Computed values

(100) orthorhombic Au3Sc surface in Pmmn, 4.8-Å-thick slab by DFT-LDA => density of states within about 0.2 eV of the Fermi level 0.507 states/eV per atom